K5AuO2I2 [Pbam]
functional: WC
remark: doubtful: the result may have an error that comes from the set-up or the analysis
hole conductivity effective mass (directional harmonic mean): 4.211 m₀

Zn4Te3Se [P-43m]
functional: revTPSS
hole conductivity effective mass (directional harmonic mean): 0.211 m₀

CdP2O6 [C2/m]
functional: WC
remark: doubtful
hole conductivity effective mass (directional harmonic mean): 1.794 m₀

NaCrO2 [C2/m]
functional: DFT (r2SCAN)
remark: doubtful
hole conductivity effective mass (directional harmonic mean): 3.713 m₀

α-Ga2O3 [R-3c], -3% biaxial strain in the (0001) plane
functional: optB88-vdW
hole conductivity effective mass (directional harmonic mean): 1.238 m₀

MgCdPI [P3m1]
functional: DFT (LDA)
remark: doubtful
hole conductivity effective mass (directional harmonic mean): 0.109 m₀

InAl3PAs3 [Pm], uniaxial strain ∥ [001]: -1.6%
functional: DFT (LDA)
hole conductivity effective mass (directional harmonic mean): 0.230 m₀

Sr2CaF6 [Immm], at p = 5 GPa
functional: PBE+D4
remark: doubtful
hole conductivity effective mass (directional harmonic mean): 2.336 m₀

HfZrSe4 [P2_1/m], -3% axial strain along [100] at fixed cross-section
functional: GLLB-SC
hole conductivity effective mass (directional harmonic mean): 0.344 m₀

MgSn5O6 [P4mm], -1.2% biaxial strain in the (001) plane
functional: revPBE+D3
remark: doubtful: the gap is so narrow that the bands may be inverted
hole conductivity effective mass (directional harmonic mean): 1.166 m₀

YTaO4 [P-4m2]
functional: LDA (VWN)
hole conductivity effective mass (directional harmonic mean): 1.341 m₀

β-LiAlH4, uniaxial strain ∥ [001]: -1%
functional: PBE+D3(BJ)
hole conductivity effective mass (directional harmonic mean): 1.058 m₀